At the r2SCAN+rVV10 level, GdLuCu2Se4 [P2/m, no. 10] shows a crystal density of 7.11 g cm⁻³, a formation energy with respect to competing phases of 11 meV per atom and a cohesive energy of 4.88 eV atom⁻¹.
At the DFT-PBE level, Sr2PtZnAs2 [Pmmn, no. 59] shows a crystal density of 6.67 g cm⁻³, a formation energy with respect to competing phases of 15 meV per atom, a cohesive energy of 3.56 eV atom⁻¹ and an electronic DOS g(E_F) of 0.13 per eV per atom.
At the DFT-r2SCAN level, K2MnCrF6 [I4/mmm, no. 139] shows a crystal density of 3.42 g cm⁻³, a formation energy with respect to competing phases of 51 meV per atom and a cohesive energy of 4.28 eV atom⁻¹.
According to DFT-r2SCAN, CaPdBN [P4/nmm, no. 129] has a crystal density of 5.28 g cm⁻³, a formation energy with respect to competing phases of 6 meV per atom, a cohesive energy of 5.33 eV atom⁻¹ and an electronic DOS g(E_F) of 0.09 per eV per atom.